Calculated properties

1. O interstitial in an amorphous In-Ga mixed oxide (In:Ga = 3:1 by moles of metal), at a site where it relaxes in charge state 0 to a peroxide ion, with O–In bonds of 2.09 and 2.23 Å on one O and 2.20 and 2.22 Å on the other: r2SCAN meta-GGA (remark: a learned potential made the glass; not checked against measurements, and a related check on crystals missed; a single hole may be bound too weakly; one site in one model) effective correlation energy U -0.56 eV